At the r²SCAN ΔSCF on r²SCAN+rVV10 geometries level, a Cl atom (in Cl3Ti; bonded to Ti, and to Ga of the surface) of the adsorbed product of the step O-H* + TiCl4 → O-TiCl3* + HCl on amorphous InGaZnO4 surface at a coverage of 6.9 OH per nm² (at a coverage of 0.86/nm²) (remark: not checked against measurements; one small patch, and a learned potential made the glass; the surface is metastable, as it has a lower form; the product may have lower forms) shows a Cl 2p3/2 binding energy shift relative to Cl bonded to Ti in gas-phase TiCl4 of -1.89 eV, an initial-state part of BE(Cl 2p3/2) − BE(2p3/2 of Ti-bonded Cl in TiCl4 gas) of -0.95 eV and a final-state term of ΔBE(Cl 2p3/2) vs. gas-phase TiCl4 (reference Cl bonded to Ti) of -0.94 eV.